crystal; space group; case; method; result
IrO2; P42/mnm; -; LAK; near-Fermi-level density of states (DOS, window half-width ≈ 0.2 eV) 0.478 states/eV per atom
discandium carbide; P-3m1; in the unit cell of Ta₂C; r2SCAN+rVV10; "near-Fermi-level density of states (DOS, window half-width ≈ 0.2 eV) 0.806 states/eV per atom; average electron speed at the Fermi level 2.025 10⁵ m/s"